Calculated properties

Q: What does r²SCAN+rVV10 give for orthorhombic AgRhCa (Imma)?
A: The N(E) within ~0.2 eV of EF is 0.672 states/eV per atom.

Q: What does WC give for orthorhombic Cu₃Rh (Pmmm) (on the lattice of AuCu3)?
A: The N(E) within ~0.2 eV of EF is 0.961 states/eV per atom, the avg. Fermi velocity vF is 2.942 10⁵ m/s, the spin polarization near the Fermi level is -14.42 % and the highest spin moment of any atom is 0.286 Bohr magnetons.